DFT results

Cd3P2 (space group No. 148) / HSE06 with spin-orbit coupling / difference between the direct and fundamental band gaps (HSE06+SOC): 0.00 eV / decrease in the HSE06 bandgap on including SOC: 0.00 eV
hexagonal antiperovskite Ba3BiN / HSE06 with spin-orbit coupling / difference between the direct and fundamental band gaps (HSE06+SOC): 0.00 eV / decrease in the HSE06 bandgap on including SOC: 0.42 eV
H3PbSi (space group No. 164) / HSE06 with spin-orbit coupling / difference between the direct and fundamental band gaps (HSE06+SOC): 0.16 eV / decrease in the HSE06 bandgap on including SOC: -0.98 eV / HSE06 gap w/o SOC: 0.00 eV
PbSnTe2 (space group R-3m) / HSE06 with spin-orbit coupling / difference between the direct and fundamental band gaps (HSE06+SOC): 0.00 eV / decrease in the HSE06 bandgap on including SOC: 0.60 eV / HSE06 gap w/o SOC: 0.66 eV